Calculated properties

Rh5Sn in No. 65 | r2SCAN+SOC | energy of formation: -0.2 eV/atom
Ga2NP in No. 25 | PBEsol | energy of formation: -0.3 eV/atom
CaAl2Te4 in No. 66 | PBEsol | energy of formation: -0.8 eV/atom
Ru2RhAg in No. 47 | optB88-vdW | energy of formation: 0.4 eV/atom
MgZn2S2Se in No. 119 | PBEsol | energy of formation: -1.0 eV/atom
ZnY2O4 in No. 63 | r2SCAN | energy of formation: -3.0 eV/atom
TlScTe2 in No. 160 | r2SCAN | energy of formation: -1.1 eV/atom
CdHgO2 in No. 166 | WC | energy of formation: -0.8 eV/atom
LuCuGe in No. 194 | PBEsol | energy of formation: -0.7 eV/atom
Mg3Y3CuSi2 in No. 189 | HSE06 (remark: doubtful: it includes the strain energy of another functional's geometry) | energy of formation: -0.6 eV/atom
Li2CdI4 in No. 111 | PET-OMat-S (machine-learned potential) | energy of formation: -1.1 eV/atom
KSnSeS2 in P1 | r2SCAN+D3(BJ) | energy of formation: -0.8 eV/atom
WPtCu in No. 187 | PET-OMAD-S (machine-learned potential) | energy of formation: 0.0 eV/atom
OsPdBi in No. 216 | RPA@r2SCAN | energy of formation: 0.8 eV/atom
Cu3ZnGa2 in No. 123 | HSE06 | energy of formation: -0.1 eV/atom
In4Se3S in Pm | rVV10 | energy of formation: -0.5 eV/atom
SrCaS4 in No. 13 | MACE-MPA-0 (machine-learned potential) | energy of formation: -1.3 eV/atom
Ti3Ir2NiGa2Al in No. 38 | LDA (remark: doubtful: it includes the strain energy of another functional's geometry) | energy of formation: -0.8 eV/atom
InGa3BSb5 in No. 160 | HSE06 | energy of formation: 0.0 eV/atom
AuSi in No. 71 | MACE-MPA-0 (machine-learned potential) | energy of formation: 0.1 eV/atom
Bi2OS2 in No. 129 | optB88-vdW | energy of formation: -0.9 eV/atom
Mg2Cd2S3Te in Cmmm | PBEsol+D3(BJ) | energy of formation: -0.9 eV/atom
BaCa3Al8 in No. 156 | rev-vdW-DF2 (remark: doubtful: it includes the strain energy of another functional's geometry) | energy of formation: -0.3 eV/atom
C54 TiGe2 in No. 70 | rev-vdW-DF2 | energy of formation: -0.5 eV/atom
LaScCu2O2Te2 in No. 99 | PBEsol | energy of formation: -1.8 eV/atom
H6S2IBr in R3m | PET-OMAD-S+D3(BJ) (machine-learned potential) | energy of formation: -0.4 eV/atom
HgIn2SnI4 in No. 12 | MACE-MPA-0 (machine-learned potential) | energy of formation: -0.6 eV/atom
MgCd2Sc6Zn3 in No. 65 | HSE06 | energy of formation: -0.3 eV/atom
AlIn3Te4 in No. 221 | HSE06 | energy of formation: -0.3 eV/atom
ScGaAl3As5 in No. 44 | PBEsol | energy of formation: -0.5 eV/atom
AgNbWAl9 in Fmm2 | HSE06 | energy of formation: -0.2 eV/atom
CaLaSe2 in P4/mmm | SCAN+rVV10 | energy of formation: -2.2 eV/atom